r²SCAN+rVV10 with HSE06 band edges gives cubic GaN(110)/PbSe(110) a band offset VBM(GaN) − VBM(PbSe) of -1.30 eV.